First-principles data

GaN (gallium nitride), nearest-neighbor In$_{Ga}$–Mn$_{Ga}$ pair, charge +1, spin 3/2, about C1 symmetry, nucleus: Mn with 4 N at 1.86 to 1.93 Å, part of the defect and with the most spin | hybrid DFT (HSE06) (remark: transition-metal guests' couplings missed their lab check; the orbital term is left out, and may be large) | ⁵⁵Mn A-tensor principal component (smallest in magnitude): -44.7 MHz | ⁵⁵Mn principal HFCC A$_{ii}$ (intermediate in magnitude): -76.4 MHz | A(⁵⁵Mn) principal value of largest magnitude: -131 MHz | ⁵⁵Mn A$_{iso}$ (core-polarisation contribution): -253 MHz